Computed values

crystal & space group & case & measured & method & remark & surface energy per unit area [J/m^2] \\
\hline
InGaSb2 & Cm & (010) surface, 8.6 Å film & - & DFT-LDA & doubtful: it includes the strain energy of another functional's geometry & 0.56 \\
wurtzite AlAs & - & (10-10) facet, d$_{slab}$ = 7.0 Å & - & PBE+D3(BJ) & doubtful: it includes the strain energy of another functional's geometry & 0.83 \\
Ge$_{3}$C & P3m1, #156 & (11-20) facet, d$_{slab}$ = 9.1 Å & - & DFT-LDA & doubtful: it includes the strain energy of another functional's geometry & 0.60 \\
RuCoCu2 & P3m1 & (11-20) surface, 5.1 Å film & - & PET-OMat-S (machine-learned potential) & - & 2.10 \\
ScNbC$_{2}$ & R-3m, #166 & (11-20) facet, d$_{slab}$ = 4.8 Å & - & r²SCAN & - & 3.36 \\
Co$_{2}$NiSi$_{6}$ & P-3m1, #164 & (11-20) facet, d$_{slab}$ = 7.5 Å & - & GGA-PBE & doubtful: it includes the strain energy of another functional's geometry & 1.56 \\
silver subfluoride (Ag2F) & P-3m1 & (11-20) surface, 5.9 Å film & - & r²SCAN & - & 0.80 \\
Si3GeC2 & Cc & (010) surface, 5.0 Å film & - & GGA-PBEsol & - & 1.55 \\
pyrite-type NiS2 & Pa-3 & (001) surface, 5.5 Å film & - & r²SCAN & doubtful: it includes the strain energy of another functional's geometry & 0.18 \\
w-BN & P63mc & (10-10) surface, 6.6 Å film & - & WC & doubtful: it includes the strain energy of another functional's geometry & 0.20 \\
Pb$_{3}$S$_{2}$Se & P-3m1, #164 & (11-20) facet, d$_{slab}$ = 6.3 Å & - & WC & doubtful: it includes the strain energy of another functional's geometry & 0.62 \\
TaOs2Al & Fm-3m & (110) surface, 4.4 Å film & - & GGA-PBE & doubtful: it includes the strain energy of another functional's geometry & 2.59 \\
RhPb$_{2}$ & I4/mcm, #140 & (1 0 1) facet, d$_{slab}$ = 4.5 Å & - & r²SCAN & doubtful: it includes the strain energy of another functional's geometry & 0.66 \\
face-centered cubic Ti & - & (1 1 0) facet, d$_{slab}$ = 5.7 Å & Ti (phase not stated): mean surface energy = 1.69 J/m² (at the melting point) & GGA-PBEsol & - & 2.11 \\
NbVO$_{5}$ & Pmn2$_{1}$, #31 & (1 0 0) facet, d$_{slab}$ = 5.6 Å & - & GGA-PBE & - & 0.38 \\
Al$_{2}$NP & P3m1, #156 & (11-20) facet, d$_{slab}$ = 5.2 Å & - & GGA-PBE & - & 0.68 \\
Ti$_{2}$PdZn & P4mm, #99 & (1 1 0) facet, d$_{slab}$ = 9.0 Å & - & PET-OMat-S (machine-learned potential) & - & 1.56 \\
Mg$_{2}$SSe & P4/mmm, #123 & (1 1 0) facet, d$_{slab}$ = 10.6 Å & - & GGA-PBEsol & - & 0.40 \\
3R-CuRhO$_{2}$ & - & (10-10) facet, d$_{slab}$ = 4.5 Å & - & MACE-MPA-0+D3(BJ) (machine-learned potential) & - & 1.32 \\
FeNi$_{6}$ & C2/m, #12 & (1 0 0) facet, d$_{slab}$ = 4.1 Å & - & EAM (force field) & - & 1.95 \\
GaAl$_{2}$P$_{2}$As & Imm2, #44 & (0 1 0) facet, d$_{slab}$ = 5.9 Å & - & DFT-LDA & doubtful: it includes the strain energy of another functional's geometry & 1.04 \\
MnNbP2 & P-3m1 & (10-10) surface, 11.5 Å film & - & MACE-MPA-0 (machine-learned potential) & - & 1.31 \\
ZrTiSi$_{2}$ & Pmn2$_{1}$, #31 & (1 0 0) facet, d$_{slab}$ = 5.6 Å & - & optB88-vdW & doubtful: it includes the strain energy of another functional's geometry & 1.92 \\
Sc2S3 & C2/m & (010) surface, 10.9 Å film & - & r2SCAN+rVV10 & doubtful: it includes the strain energy of another functional's geometry & 0.74 \\